With r²SCAN, we obtain for a (101) film of AgScAs2 (about 11 Å thick (on the ordered crystal's own axes), with Cd for the outermost Ag) a work function φ of 3.35 eV. Calculations on a (001) film of RhNb (about 11 Å thick, with Zr for the outermost Nb) with PBEsol yield a work function φ of 4.09 eV. With HSE06, we obtain for a (0001) film of BaMo3Te3 (about 11 Å thick) (remark: doubtful: this k-mesh is coarse for a metal) a work function φ of 3.23 eV. Calculations on ZnPd3Mg2(110) (P4/mmm) (6.3 Å film) with HSE06 (remark: doubtful) yield a work function φ of 4.08 eV.